Calculated properties

[r²SCAN+D3(BJ)] V3Mo in Cmcm, (001) surface, 6.4 Å film: workfunction = 4.88 eV
[PBEsol+DMFT] BaLaTi2O5 in P4/mmm, K substituting for Ba, 1 in 4: max. long-lived d moment (PM state) = 0.168 Bohr magnetons, max. instantaneous d moment = 1.316 Bohr magnetons